Simulation summary

When a neutral vacancy on the Lu sublattice (V_Lu) in scheelite-type LuO4P (24-atom host supercell) is calculated with r2SCAN+D3(BJ), the net μ_spin per cell is 3 μB and the largest atomic spin magnetic moment is 0.360 μB.
When a Cr-on-Mn substitution (Cr_Mn) in Cl6MnNa2Pb (R3) (1 in every 4 substituted) is calculated with PBEsol, the net μ_spin per cell is 19 μB and the largest atomic spin magnetic moment is 4.418 μB.
We ran MS-B86bl on a La-on-Ca substitution (La_Ca) (6-fold site) in Ca4O6Pd (R-3c) (1 in every 16 substituted) and found that its net μ_spin per cell is 1 μB and its largest atomic spin magnetic moment is 0.233 μB.
When an Al-on-Sn substitution (Al_Sn) in ordered Cd1.5Zn0.5SnO4 (Imm2) (1 in every 4 substituted) is calculated with HSE12s (remark: doubtful), the net μ_spin per cell is 1 μB.
When a W-on-vanadium substitution (W_V) in BaO8S2V (R-3) (1 in every 4 substituted) is calculated with r2SCAN+rVV10, the net μ_spin per cell is 11 μB and the largest atomic spin magnetic moment is 2.449 μB.
We ran PBEsol on a Bi-on-Sr substitution (Bi_Sr) (6-fold site) in O5SiSr3 (P4/ncc) (1 in every 12 substituted) and found that its net μ_spin per cell is 1 μB and its largest atomic spin magnetic moment is 0.199 μB.
We ran HSE06 on Cs substituting for K in K2LiNiF6 (Fm-3m) (1 in 6) and found that its net μ_spin per cell is 3 μB and its largest atomic spin magnetic moment is 0.865 μB.
When a Zn-on-Si substitution (Zn_Si) in beta-Mg2O4Si (1 in every 4 substituted) is calculated with BLYP, the net μ_spin per cell is 2 μB and the largest atomic spin magnetic moment is 0.464 μB.
When a neutral vacancy on the Np sublattice (V_Np) in B6Np (P4/mmm) (28-atom host supercell) is calculated with r²SCAN (remark: doubtful: the moment doesn't fit the electron count, so bands are partly filled on this k-mesh), the net μ_spin per cell is 4.275 μB and the largest atomic spin magnetic moment is 3.867 μB.
We ran TM on a N-on-O substitution (N_O) (site 3 of 3) in Cs3O5Re (Cmcm) (1 in every 20 substituted) and found that its net μ_spin per cell is 1 μB and its largest atomic spin magnetic moment is 0.560 μB.
When a Si-on-B substitution (Si_B) (site 2 of 2) in B3Ca4LuO10 (Cm) (1 in every 6 substituted) is calculated with r²SCAN, the net μ_spin per cell is 1 μB and the largest atomic spin magnetic moment is 0.114 μB.
When a Hf-on-vanadium substitution (Hf_V) in Ni3O8V2 (Cmce) (1 in every 4 substituted) is calculated with mBJ, the net μ_spin per cell is 11 μB and the largest atomic spin magnetic moment is 1.761 μB.
We ran r2SCAN+D3(BJ)-ATM on an Au-on-In substitution (Au_In) in CuAu-ordered CuInS2 (1 in every 8 substituted) (remark: doubtful: the moment doesn't fit the electron count, so bands are partly filled on this k-mesh) and found that its net μ_spin per cell is 0.889 μB and its largest atomic spin magnetic moment is 0.096 μB.
When a Ga-on-Sn substitution (Ga_Sn) in Br6Pb2Sn (R-3m) (1 in every 4 substituted) is calculated with rVV10 (remark: doubtful: the moment doesn't fit the electron count, so bands are partly filled on this k-mesh), the net μ_spin per cell is 0.778 μB and the largest atomic spin magnetic moment is 0.251 μB.
When B substituting for Zn in orthorhombic ZnSiN2 (Pna21) (1 in 8) is calculated with PBEsol, the net μ_spin per cell is 0.926 μB and the largest atomic spin magnetic moment is 0.065 μB.
We ran mBEEF on Sn substituting for P in Na3InP2O8 (C2/m) (1 in 8) and found that its net μ_spin per cell is 1 μB and its largest atomic spin magnetic moment is 0.676 μB.